First-principles data

Within transition-state theory on HSE06-D3(BJ)//r2SCAN+rVV10, bis(cyclopentadienyl)dihydridomolybdenum adsorbed on Si(100)-(2×1), with one H on each dimer atom (1.18 nm² cell) (remark: not checked against measurements) is found to have a log10 of the first-order rate constant for molecular desorption in s⁻¹ at 150 °C of 10.7, a log10 of the first-order rate constant for molecular desorption in s⁻¹ at 250 °C of 11.9 and a log10 of the first-order rate constant for molecular desorption in s⁻¹ at 350 °C of 12.7.

Within transition-state theory on HSE06-D3(BJ)//r2SCAN+rVV10, BCl3 adsorbed on methylated amorphous SiO2 with 2.8 Si-CH3/nm² and 1.4 OH/nm² (model of SiOCH) (lateral cell area: 1.45 nm²) (remark: not checked against measurements; one patch of a glass that a learned potential made; the slab may have a lower form) is found to have a log10 of the first-order rate constant for molecular desorption in s⁻¹ at 150 °C of 12.1 and a log10 of the first-order rate constant for molecular desorption in s⁻¹ at 250 °C of 13.0.

Tetrakis(tert-butoxo)hafnium adsorbed on a full inhibitor layer of ethanol (bound by EtOH → C2H5O* + ½ H2; 6.7 per nm²), less one molecule per cell, on bare W(110) (1.48 nm² cell) was studied in transition-state theory on rev-vdW-DF2//r2SCAN+rVV10 (remark: not checked against measurements; the reference layer relaxed to a lower form; with estimated vibrations), where its log10 of the first-order rate constant for molecular desorption in s⁻¹ at 150 °C equals 12.7.

Within transition-state theory on rev-vdW-DF2//r2SCAN+rVV10, (1-ethyl-1,4-cyclohexadiene)(ethylbenzene)ruthenium adsorbed on a full inhibitor layer of butylphosphonic acid (bound by BuPO3H2 → PC4H10O3* + ½ H2; 5.7 per nm²), less one molecule per cell, on clean ruthenium (0001) surface (lateral cell area: 1.57 nm²) (remark: not checked against measurements; the reference layer relaxed to a lower form; with estimated vibrations) is found to have a log10 of the first-order rate constant for molecular desorption in s⁻¹ at 150 °C of 12.5.